Formula, Symmetry, System, Method, Result, expt.
PaNi3, No. 194, -, DFT (r2SCAN), formation energy from the elements -0.4 eV atom⁻¹, -
Tm4ZrN5, I4/m, -, "Meep, on r2SCAN", image contrast of the mask's dense lines 99.9 %; reticle-induced offset in best focus between two pitches 10.8 nm, -
stannite-type Cu2MgSnSe4, -, -, hybrid DFT (HSE06), calculated band-gap energy 1.0 eV, -
Zr5CoSb3, No. 193, -, DFT (r2SCAN), maximum local magnetic moment 1.37 μB; magnetisation μ0M 0.00 T; magnitude of the spin polarization at the Fermi level 0.00 %; FM stabilisation energy against the most favourable competing order -7 meV per magnetic atom, -
Ga5P3Se3, No. 25, -, Boltzmann equation in r2SCAN+rVV10, "fractional contribution of intermode tunnelling to κph at T = 300 K from the phonon Boltzmann equation in r2SCAN 0.68 %; κL anisotropy (max/min) at 300 K from the r²SCAN phonon BTE 2.11; worst-direction phonon thermal conductivity kph at 300 K (Boltzmann transport, r2SCAN) 8.31 W/m·K; ⟨Γ/ω⟩ (phonon BTE, r2SCAN, 300 K) 0.73 %; average lattice thermal conductivity at 300 K from the Boltzmann transport equation with r2SCAN 11.96 W/m·K; direction-averaged lattice thermal conductivity κL for 20 nm grains at 300 K from dispersion-corrected r2SCAN 3.091 W/m·K", -
MnCo2Al4, No. 123, -, DFT (r2SCAN), net spin moment 0.4 μB per atom, -
wolframite-type MnMoO4, No. 13, "temperature: 300, mass of: Mn, mass: 96.0", "Boltzmann equation in PET-OMat, on a structure that the potential relaxed and DFT didn't, with Mn's mass set to 96", "average fractional linewidth Γ/ω at T = 300 K from the ML-potential phonon BTE with a fictitious mass for one atomic species 2.69 %; off-diagonal share of the phonon thermal conductivity at 300 K (BTE, machine-learned force field, mass of one atomic species changed) 8.41 %; 4ph share of the total scattering rate of heat-carrying phonons at 300 K (phonon BTE with an ML potential, mass substitution on one element) 6.1 %; mean free path Λ50 at which the normalized cumulative κ_lat reaches 0.5 (BTE with an ML potential, one element's mass modified, T = 300 K) 10.3 nm", -
Zr3Co3Al, Cmcm, -, DFT (r2SCAN), V/N 16 Å³ per atom, -
Li6TlSn3, No. 11, -, "r2SCAN, from the Fermi surface", average plasma frequency ωp 3.36 eV, -
Sr3B2N4, No. 221, -, "strained cells' levels (r2SCAN, without spin-orbit coupling)", valence-band deformation potential 2.1 eV, -
Ti5Sn3, No. 193, (10-11) facet, r2SCAN+rVV10, work function 4.0 eV, -
Fe8Al3, No. 166, -, "Meep, on r2SCAN", image contrast of the mask's dense lines 97.3 %; reticle-induced offset in best focus between two pitches 6.0 nm, -
SrSn3S4, No. 6, -, DFT (r2SCAN), V/N 26 Å³ per atom, -
CuGa3As2Se2, No. 115, -, r2SCANh, calculated minimum direct band gap 0.93 eV; calculated SOC-corrected band gap 0.87 eV; crystal density 5.43 g/cm3; decomposition energy (negative if stable) 10 meV/atom, -
TlFeF6, No. 148, -, DFT (r2SCAN), formation energy from the elements -2.3 eV atom⁻¹, -
LuZnGaO4, No. 160, -, hybrid DFT (HSE06), "electron Fermi-surface complexity factor calculated with the HSE06 hybrid functional 1; me* (HSE06, lightest direction) 0.34 m_0; effective mass m* of electrons along the axis of largest mass from the HSE06 hybrid functional 0.37 m_0; minimum same-k energy spacing from the lowest conduction band to the next near the conduction band minimum in HSE06 2.64 eV; assured HSE06 conduction-band complexity factor 1; assured DOS mass md* for electrons from HSE06 0.34 m_0", -
V5GeB2, No. 140, -, r2SCAN+rVV10, formation energy from the elements -0.7 eV atom⁻¹, -
Co2GaGe, No. 225, -, DFT (r2SCAN), net spin moment 0.4 μB per atom, -
1:2 ordered perovskite Ba3ZnTa2O9, -, -, DFT (r2SCAN), V/N 14 Å³ per atom, -
Hg2BeTe3, No. 9, -, r2SCAN+rVV10, V/N 30 Å³ per atom, -
CsLi2P, No. 59, -, hybrid DFT (HSE06), calculated band-gap energy 1.6 eV, -
MoB3, No. 166, -, DFT (r2SCAN), "r2SCAN resistivity of a square wire of width 8 nm at 300 K, including any spin-orbit correction 54.5 μΩ cm; Drude momentum relaxation time of electrons at 300 K in r2SCAN, with any spin-orbit coupling correction included 27.4 fs; r2SCAN Ziman electron-phonon resistivity at 77 K, SOC-corrected where applicable 0.97 μΩ cm; Drude plasma energy at the r2SCAN level, with any correction for the spin-orbit interaction 3.00 eV; temperature coefficient of the phonon-limited resistivity at 300 K (r2SCAN, with any spin-orbit correction) 0.539 % per K; maximum-to-minimum directional resistivity ratio from r2SCAN with any spin-orbit coupling correction 1.04", -
ZrMoN2, P63/mmc, -, DFT (r2SCAN), modulus of rigidity (G) 181 GPa; E-modulus 450 GPa, -
B4C, No. 8, -, Boltzmann equation in r2SCAN, "fractional contribution of intermode tunnelling to κph at T = 300 K from the phonon Boltzmann equation in r2SCAN 0.21 %; κL anisotropy (max/min) at 300 K from the r²SCAN phonon BTE 1.16; worst-direction phonon thermal conductivity kph at 300 K (Boltzmann transport, r2SCAN) 144.21 W/m·K; ⟨Γ/ω⟩ (phonon BTE, r2SCAN, 300 K) 0.18 %; average lattice thermal conductivity at 300 K (r2SCAN) 155.0 W/m·K", "B4C (R-3m): thermal conductivity = 28.8 W/(m K) (ceramic, 298 K)"